Task: estimate the r2SCAN+rVV10, averaged at 300 K result for RbTaS3 (space group P6_3mc).
Answer: ⟨mh*⟩ 1.02 m_e

Task: estimate the r2SCAN+rVV10, averaged at 300 K result for Be2P2Se6 (space group R-3).
Answer: ⟨mh*⟩ 0.58 m_e

Task: estimate the r2SCAN+rVV10, averaged at 300 K result for KCaI2Br (space group Cmcm).
Answer: ⟨mh*⟩ 1.52 m_e

Q: What does r2SCAN+rVV10, averaged at 300 K give for InCrBr3 (space group C2/c)?
A: The ⟨mh*⟩ is 5.24 m_e.

Task: estimate the r2SCAN, averaged at 300 K result for NaMg2InS4 (space group Cmmm).
Answer: ⟨mh*⟩ 1.02 m_e

Q: What does a calculation of effective masses (r2SCAN on HSE06's structure, without spin-orbit coupling) give for KNa2BN2 (space group I4/mmm)?
A: The ⟨mh*⟩ is 2.72 m_e, the electron density-of-states effective mass is 0.45 m_e, the effective electron mass mn* in the direction of lowest mass is 0.41 m_e, the effective electron mass mn* in the direction of largest mass is 0.58 m_e, the energy separation to the next conduction band at the CBM is 2.41 eV and the valence-band DOS effective mass is 9.00 m_e.

Task: estimate the r2SCAN+rVV10, averaged at 300 K result for In3P2SBr (space group Pmn2_1).
Answer: ⟨mh*⟩ 0.38 m_e

Task: estimate the r2SCAN+rVV10, averaged at 300 K result for PbSn(CN2)2 (space group Pmc2_1).
Answer: ⟨mh*⟩ 0.72 m_e

Q: What does r2SCAN+rVV10, averaged at 300 K give for BiAlS3 (space group Ama2)?
A: The ⟨mh*⟩ is 1.27 m_e.

Q: What does a calculation of effective masses (r2SCAN on HSE06's structure, without spin-orbit coupling) give for HfSiO4 (hafnium(IV) silicate) (space group I4_1/amd)?
A: The ⟨mh*⟩ is 2.45 m_e, the electron density-of-states effective mass is 10.46 m_e, the effective electron mass mn* in the direction of lowest mass is 1.78 m_e, the effective electron mass mn* in the direction of largest mass is 16.53 m_e, the energy separation to the next conduction band at the CBM is 0.09 eV and the valence-band DOS effective mass is 3.65 m_e.

Q: What does r2SCAN+D4, averaged at 300 K give for Ar2Hg (space group P-3m1)?
A: The ⟨mh*⟩ is 0.69 m_e.

Q: What does r2SCAN, averaged at 300 K give for nordenskiöldine (CaSn(BO3)2)?
A: The ⟨mh*⟩ is 3.29 m_e.

Q: What does r2SCAN+rVV10, averaged at 300 K give for CaAl2P2 (space group P63/mmc)?
A: The ⟨mh*⟩ is 0.27 m_e.

Task: estimate the r2SCAN+D4, averaged at 300 K result for As2Kr (space group P6_3/mmc).
Answer: ⟨mh*⟩ 1.68 m_e

Q: What does r2SCAN, averaged at 300 K give for alpha-ZrI2 (space group P21/m)?
A: The ⟨mh*⟩ is 0.85 m_e.

Task: estimate the r2SCAN+rVV10, averaged at 300 K result for ordered BSe0.25S0.75 (space group R-3m).
Answer: ⟨mh*⟩ 0.59 m_e